Simulation summary

Pt(CH2CHCH2)2* → Pt(CH2CHCH2)(CH2CHCH)* + H* elementary reaction on Si-terminated PtSi ((011) facet, axes b < a < c) with an Si precoverage of 15.8 per nm², surface cell area 1.58 nm² by RPBE//rev-vdW-DF2 (remark: the surface itself rearranges; the layer rearranges into a higher form than its reference, and a lower one may exist; the search may have missed a lower arrangement of the layer; it binds differently on the clean surface) => difference in gas-referenced transition-state energy between the covered and clean surfaces (covered − clean) 1.44 eV